crystal	space group	system	functional	calculated G₀W₀ quasiparticle gap to which the spectrum is aligned [eV]
K5NaP2	P-6m2	gap: G0W0, wavelength: 589, thickness: 500	G0W0@r2SCAN	1.01